Simulation summary

Compound, Symmetry, Theory, Second-order elastic constant C44 [GPa], Poisson's ratio (Voigt–Reuss–Hill average), v_L (polycrystal) [km/s], Aggregate shear-wave velocity V_S [km/s], θ_D^el [K]
rhombohedral IrV2C, R-3m, PET-OMat-S (machine-learned potential), 123.3, 0.267, 6.447, 3.635, 531.2